Simulation summary

With TASK, we obtain for Cu on Si's site near the interface of pseudomorphic Si0.75Ge0.25 on Si(001) (Δz = 2.0 Å into Si from interface 1, site with coordination 4 (all Si)) (remark: one site in one model; shallow levels aren't counted) a thermodynamically stable charge state for EF at the Si0.75Ge0.25 valence band maximum of 0.00 e and a thermodynamically stable charge state at EF = E_CBM in Si0.75Ge0.25 of -2 e.